Simulation summary

When As substituting for Cu at an intrinsic stacking fault (ISF) on (111) in Cu (Fm$\bar{3}$m) is calculated with r2SCAN (remark: this method missed its lab check), the Δγ per 1% of sites (dilute random solution estimate) is -11.0 mJ/m².